compound, space group, system, method, remark, result
C6H4BCl3N2S, C2/m, -, rVV10, doubtful, mean electron effective mass 4.25 m_e
NiP3Rh4Sr2, P-4m2, under biaxial strain of +2% in the (100) plane, PBEsol, -, "density of states within about 0.2 eV of the Fermi level 0.744 states/eV per atom; spin polarisation near the Fermi level -0.91 %; largest spin moment on one atom 0.296 μB; mean in-plane stress, positive in tension 3.375 GPa"
Ga5InSe3Te3, Cm, pressure: 1.5 GPa, rev-vdW-DF2, -, volume 27 Å³/atom
CrZn6Ga6, C2/m, -, PBEsol, doubtful: it includes the strain energy of another functional's geometry, formation energy 0.1 eV/atom